Simulation summary

Q: What does r2SCAN + T-matrix and Boltzmann transport give for V on C's site in 4H-SiC (space group P63mc) (4H polytype, quasi-cubic (k) C site, neutral, 3 unpaired electrons, V relaxed off the site, like an interstitial beside a vacancy, 1e20 defects/cm³, averaged over directions) (remark: this method missed its lab check; leaves out scattering by the defect's spin or reorientation)?
A: The lattice thermal conductivity at 300 K (free paths limited by boundaries to 20 nm) is 21.0 W/(m K), the lattice thermal conductivity at 300 K (free paths limited by boundaries to 100 nm) is 39.7 W/(m K) and the lattice thermal conductivity at 300 K (free paths limited by boundaries to 1000 nm) is 72.7 W/(m K).

Task: estimate the PBEsol (partly with r2SCAN force constants) + T-matrix and Boltzmann transport result for the point defect Sc$_{In}$ in zinc-blende AsIn (space group F-43m) (neutral, 1e20 defects/cm³) (remark: the same calculation in r2SCAN missed its lab check; the host's gap nearly or wholly closes in this functional).
Answer: lattice thermal conductivity at 300 K (free paths limited by boundaries to 20 nm) 2.60 W/(m K), lattice thermal conductivity at 300 K (free paths limited by boundaries to 100 nm) 4.76 W/(m K) and lattice thermal conductivity at 300 K (free paths limited by boundaries to 1000 nm) 8.13 W/(m K)

Task: estimate the PBEsol (partly with r2SCAN force constants) + T-matrix and Boltzmann transport result for the point defect H$_{O}$ in α-Al$_{2}$O$_{3}$ (charge -1, H relaxed off the site, like an interstitial beside a vacancy, no free-carrier scattering, 1e20 defects/cm³, averaged over directions) (remark: the same calculation in r2SCAN missed its lab check on dopants that give free carriers; the defect's scattering is probably a little low).
Answer: lattice thermal conductivity at 300 K (free paths limited by boundaries to 20 nm) 10.5 W/(m K), lattice thermal conductivity at 300 K (free paths limited by boundaries to 100 nm) 16.3 W/(m K) and lattice thermal conductivity at 300 K (free paths limited by boundaries to 1000 nm) 23.4 W/(m K)

Q: What does HSE06 (partly with r2SCAN force constants) + T-matrix and Boltzmann transport give for the point defect P$_{O}$ in wurtzite OZn (space group P6$_{3}$mc) (charge -1, no free-carrier scattering, 1e20 defects/cm³, averaged over directions) (remark: the same calculation in r2SCAN missed its lab check on dopants that give free carriers; the defect's scattering is probably a little low; the change in the bonds probably reaches beyond the atoms calculated)?
A: The lattice thermal conductivity at 300 K (with only the defect's force-constant change) is 39.1 W/(m K).

Q: What does r2SCAN + T-matrix and Boltzmann transport give for the point defect Se$_{Ge}$ in zinc-blende GeSi (ordered model, charge +1, 1 unpaired electron, no free-carrier scattering) (remark: this method missed its lab check on dopants that give free carriers; leaves out scattering by the defect's spin or reorientation; the real, disordered material conducts heat much less well)?
A: The lattice thermal conductivity at 300 K (1e17 defects/cm³) is 127 W/(m K), the lattice thermal conductivity at 300 K (1e18 defects/cm³) is 118 W/(m K), the lattice thermal conductivity at 300 K (1e19 defects/cm³) is 85.6 W/(m K), the lattice thermal conductivity at 300 K (1e20 defects/cm³) is 39.2 W/(m K) and the lattice thermal conductivity at 300 K (1e21 defects/cm³) is 13.1 W/(m K).

Q: What does HSE06 (partly with r2SCAN force constants) + T-matrix and Boltzmann transport give for Sb on As's site in cubic BAs (space group F-43m) (neutral, 1e20 defects/cm³) (remark: the same calculation in r2SCAN missed its lab check)?
A: The lattice thermal conductivity at 300 K (with only the defect's mass change) is 237 W/(m K) and the lattice thermal conductivity at 300 K (with only the defect's force-constant change) is 786 W/(m K).

Q: What does HSE06 (partly with r2SCAN force constants) + T-matrix and Boltzmann transport give for the point defect P$_{N}$ in wurtzite AlN (space group P6$_{3}$mc) (charge +1, 1 unpaired electron, no free-carrier scattering, averaged over directions) (remark: the same calculation in r2SCAN missed its lab check on dopants that give free carriers; the defect's scattering is probably a little low; leaves out scattering by the defect's spin or reorientation)?
A: The lattice thermal conductivity at 300 K (1e17 defects/cm³) is 339 W/(m K), the lattice thermal conductivity at 300 K (1e18 defects/cm³) is 326 W/(m K), the lattice thermal conductivity at 300 K (1e19 defects/cm³) is 257 W/(m K), the lattice thermal conductivity at 300 K (1e20 defects/cm³) is 125 W/(m K) and the lattice thermal conductivity at 300 K (1e21 defects/cm³) is 43.1 W/(m K).

Q: What does PBEsol (partly with r2SCAN force constants) + T-matrix and Boltzmann transport give for the point defect Al$_{In}$ in bixbyite In$_{2}$O$_{3}$ (S6-symmetric In site, charge +2, no free-carrier scattering, 1e20 defects/cm³) (remark: the same calculation in r2SCAN missed its lab check on dopants that give free carriers; the defect's scattering is probably a little low; rough, as an atom is too loosely held to be harmonic)?
A: The lattice thermal conductivity at 300 K (free paths limited by boundaries to 20 nm) is 2.97 W/(m K), the lattice thermal conductivity at 300 K (free paths limited by boundaries to 100 nm) is 4.44 W/(m K) and the lattice thermal conductivity at 300 K (free paths limited by boundaries to 1000 nm) is 7.04 W/(m K).

Task: estimate the PBEsol (partly with r2SCAN force constants) + T-matrix and Boltzmann transport result for the point defect Hf$_{Al}$ in cubic AlAs (charge +1, no free-carrier scattering, 1e20 defects/cm³) (remark: the same calculation in r2SCAN missed its lab check on dopants that give free carriers; the defect's scattering is probably a little low).
Answer: lattice thermal conductivity at 300 K (free paths limited by boundaries to 20 nm) 5.78 W/(m K), lattice thermal conductivity at 300 K (free paths limited by boundaries to 100 nm) 10.6 W/(m K) and lattice thermal conductivity at 300 K (free paths limited by boundaries to 1000 nm) 15.9 W/(m K)

Q: What does r2SCAN + T-matrix and Boltzmann transport give for the point defect O$_{Ge}$ in diamond-cubic Ge (charge -2, O relaxed off the site, like an interstitial beside a vacancy, no free-carrier scattering) (remark: this method missed its lab check on dopants that give free carriers; rough, as it's largely extrapolated to long waves; rough, as its electronic state depends on the k-points; rough, as an atom is too loosely held to be harmonic; sensitive to a small gap between the defect's levels)?
A: The lattice thermal conductivity at 300 K (1e21 defects/cm³) is 7.43 W/(m K).

Q: What does r2SCAN + T-matrix and Boltzmann transport give for the point defect Ge$_{Si}$ in β-N$_{4}$Si$_{3}$ (charge -2, Ge relaxed off the site, like an interstitial beside a vacancy, no free-carrier scattering, 1e20 defects/cm³, averaged over directions) (remark: this method missed its lab check on dopants that give free carriers; may not be converged in the phonon mesh; this method makes the pure crystal's conductivity far too high)?
A: The lattice thermal conductivity at 300 K (with only the defect's mass change) is 123 W/(m K).

Q: What does r2SCAN + T-matrix and Boltzmann transport give for a vanadium substitutional in cubic diamond (C) (neutral, 1 unpaired electron, 1e20 defects/cm³) (remark: this method missed its lab check; leaves out scattering by the defect's spin or reorientation; rough, as its electronic state depends on the k-points)?
A: The lattice thermal conductivity at 300 K (free paths limited by boundaries to 20 nm) is 60.4 W/(m K), the lattice thermal conductivity at 300 K (free paths limited by boundaries to 100 nm) is 154 W/(m K) and the lattice thermal conductivity at 300 K (free paths limited by boundaries to 1000 nm) is 274 W/(m K).

Q: What does HSE06 (partly with r2SCAN force constants) + T-matrix and Boltzmann transport give for the point defect I$_{Si}$ in diamond cubic Si (space group Fd-3m) (charge +1, no free-carrier scattering) (remark: the same calculation in r2SCAN missed its lab check on dopants that give free carriers; rough, as it's largely extrapolated to long waves; rough, as its electronic state depends on the k-points)?
A: The lattice thermal conductivity at 300 K (1e21 defects/cm³) is 18.0 W/(m K).

Q: What does r2SCAN + T-matrix and Boltzmann transport give for the point defect B$_{Al}$ in zinc-blende AlSb (neutral, 1e20 defects/cm³) (remark: this method missed its lab check)?
A: The lattice thermal conductivity at 300 K (free paths limited by boundaries to 20 nm) is 4.75 W/(m K), the lattice thermal conductivity at 300 K (free paths limited by boundaries to 100 nm) is 10.7 W/(m K) and the lattice thermal conductivity at 300 K (free paths limited by boundaries to 1000 nm) is 22.0 W/(m K).

Task: estimate the r2SCAN + T-matrix and Boltzmann transport result for the point defect N$_{O}$ in cassiterite (O$_{2}$Sn) (charge -1, no free-carrier scattering, 1e20 defects/cm³, averaged over directions) (remark: this method missed its lab check on dopants that give free carriers; the defect's scattering is probably a little low).
Answer: lattice thermal conductivity at 300 K (free paths limited by boundaries to 20 nm) 11.6 W/(m K), lattice thermal conductivity at 300 K (free paths limited by boundaries to 100 nm) 22.4 W/(m K) and lattice thermal conductivity at 300 K (free paths limited by boundaries to 1000 nm) 35.6 W/(m K)

Q: What does HSE06 (partly with r2SCAN force constants) + T-matrix and Boltzmann transport give for the point defect F$_{P}$ in zinc-blende GaP (charge +2, F relaxed off the site, no free-carrier scattering, 1e20 defects/cm³) (remark: the same calculation in r2SCAN missed its lab check on dopants that give free carriers; the defect's scattering is probably a little low)?
A: The lattice thermal conductivity at 300 K (free paths limited by boundaries to 20 nm) is 5.81 W/(m K), the lattice thermal conductivity at 300 K (free paths limited by boundaries to 100 nm) is 10.6 W/(m K) and the lattice thermal conductivity at 300 K (free paths limited by boundaries to 1000 nm) is 17.2 W/(m K).